formula & symmetry & system & functional & remark & vacuum work function [eV] & experiment \\
\hline
cubic Pt$_{3}$Hg & Pm$\bar{3}$m & (1 1 1) slab, 6.9 Å thick film & r²SCAN+rVV10 & - & 5.2 & - \\
cubic Sn (tin) & Fm$\bar{3}$m & (3 1 1) slab, 8.6 Å thick film & DFT (r2SCAN) & doubtful: the cells may differ in a second way, such as a distortion that only some of them made, so their differences needn't come from the stated change & 4.0 & Sn (β (white), I41/amd): work function 4.42 eV (photoelectric) \\
trigonal CdGeI$_{6}$ & P312 & nanosheet, N = 4 layers & PBE+D3 & doubtful & 6.0 & - \\
tetragonal YRu$_{2}$Si$_{2}$ & I4/mmm & (1 0 0) slab, 6.2 Å thick film & DFT (r2SCAN) & - & 4.4 & - \\
2H-niobium disulfide & P6$_{3}$/mmc & nanosheet, N = 2 layers & rSCAN & - & 6.3 & - \\
trigonal TaW$_{2}$ & P$\bar{3}$m1 & (10$\bar{1}$0) slab, 11.8 Å thick film & DFT (r2SCAN) & - & 4.2 & - \\
NbWSn2S8 & Cm & sheet, 1 layer & optB86b-vdW & - & 6.1 & - \\
rhombohedral PtCoO$_{2}$ & R$\bar{3}$m & (11$\bar{2}$0) slab, 8.4 Å thick film & DFT (PBEsol) & - & 4.7 & - \\